{"formula": "MgAs₂O₆", "sg": "P-31m", "case": "-2.4% uniaxial strain along [11-20], other dimensions held", "xc": "HSE06", "remark": "without LO-TO splitting", "ω_max(Γ) [cm⁻¹]": 791}
{"formula": "Ca6Se3O2", "sg": "C2/m", "case": "+1% biaxial strain in the (001) plane, other dimensions held", "xc": "PET-MAD-S 1.6 (machine-learned potential)", "remark": "without LO-TO splitting", "ω_max(Γ) [cm⁻¹]": 298}